First-principles data

Crystal & System & Method & ¹⁷O Fermi contact term [MHz] & Uniaxial hyperfine constant b of the oxygen-17 nucleus (A∥ = a + 2b) [MHz] & ¹⁷O quadrupolar coupling constant C$_Q$ [MHz] & Spin-up minus spin-down electron count in the atom's Voronoi cell [electrons] \\
\hline
monoclinic hafnia & Lu$_\text{Hf}$–Ta$_\text{Hf}$ pair, charge +1, spin 1/2, about C1 symmetry, nucleus: O with 1 Ta at 1.91 Å, 1 Hf at 2.19 Å and 1 Lu at 2.20 Å, 2.85 Å from the atom with the most spin & DD-PBE0 on HSE06 geometries & -5.38 & -4.83 & 0.98 & 0.026 \\
α-aluminum oxide & Zn$_\text{Al}$–Vac$_\text{O}$ pair, charge +2, spin 1/2, about C1 symmetry, nucleus: O with 4 Al at 1.87 to 1.96 Å, 3.77 Å from the atom with the most spin & PBEsol on HSE06 geometries & -2.88 & -4.72 & 2.30 & 0.029 \\